DFT results

formula	case	method	remark	log10(r_net / s⁻¹) per site at 150 °C, competing reactions neglected	log10(r_net / s⁻¹) per site at 250 °C, competing reactions neglected	log10(r_net / s⁻¹) per site at 350 °C, competing reactions neglected	log10(r_net / s⁻¹) per site at 450 °C, competing reactions neglected
methylated amorphous SiO2 (a model of SiOCH), with 2.8 Si-CH3 and 1.4 OH per nm²	reaction C3H9Si* + NH3 → C3H11NSi + H* at a full inhibitor layer of (dimethylamino)trimethylsilane (bound by SiMe3(NMe2) + H* → SiC3H9* + C2H7N; 0.7 per nm²), 1.45 nm² cell, gas at 10 Pa	transition-state theory on optB88-vdW//r2SCAN+rVV10	r2SCAN+rVV10 missed its lab check on layers' densities and losses; one patch of a glass that a learned potential made; the slab may have a lower form	-12.2	-9.8	-8.2	-7.0